Computed values

crystal; case; functional; remark; net Ru GPC at 100 °C [atoms/nm²]
thermal ALD of Ru on Ru(0001) from Ru(PhEt)(chd), then CH3CH2I, then H2; doses: 10 Pa for 2 s then 100 Pa for 10 s then 100 Pa for 10 s, with 5 s purges, PhEt: ethylbenzene, chd: 1,3-cyclohexadiene; a mean-field microkinetic model on r²SCAN+rVV10//rev-vdW-DF2 (worse than guessing on published processes); "this model missed its lab check; the model has no sink for the precursor's carbon, so any that stays limits growth; no growth of Ru; that may be false, as this functional puts deposition too far uphill"; 0.00